Calculated properties

Calculations on TiMn$_{2}$Te$_{4}$ (C2/m) with r2SCAN+rVV10 yield a calculated VBM–CBM gap of 0.00 eV.